DFT results

Within r2SCAN, In5Sb [Amm2, #38] is found to have a hyperbolic window width of 0.00 eV and a mean interband ε″ (800–2500 nm) of 94.